Formula; Symmetry; Functional; Energy of formation [eV per atom]; experiment
CaSb2O4; P21/m; r2SCAN meta-GGA; -2.02; -
Be1 Na2 Se4 Si1; I-42m; r2SCAN meta-GGA; -0.94; -
H2 Pt2 Sn1; I4/mmm; r2SCAN+rVV10; 0.09; -
O3 Ti1 Zn1; Imma; r2SCAN meta-GGA; -2.65; O3 Ti1 Zn1 (R-3): formation enthalpy -309.1 kcal/mol (298 K)
Al1 In2 S4 Tl1; C2/c; HSE06 hybrid DFT; -0.76; -
Al2 Hf2 Ni3 Pd1; Pn-3m; r2SCAN meta-GGA; -0.65; -
Al1 Ga3 N4; Pmn2_1; r2SCAN meta-GGA; -0.88; -
Au7 Ga4 Ni12; C2/m; r2SCAN meta-GGA; -0.09; -
Ag17 Rb2; Fmmm; r2SCAN+rVV10; 0.04; -
O8 Se1 Si1 Sm2; P-1; r2SCAN+rVV10; -2.73; -
Al3 V1 Zr2; R-3m; r2SCAN meta-GGA; -0.53; -
Cs1 F3 Ga1 H2 N1; P2_12_12_1; HSE06 hybrid DFT; -1.82; -
La2 O6 W1; P2_12_12_1; r2SCAN+U; -3.27; La2 O6 W1 (phase not stated): formation enthalpy -2807 kJ/mol, or -3.233 eV/atom
Ga1 Ge2 Ir2 Pd1 Te3; P2_1/c; r2SCAN+rVV10; -0.45; -
CdF2·2H2O; I-4m2; r2SCAN+D4; -1.52; -
Ca2MnSnO6; P21/c; r2SCAN+U; -2.55; -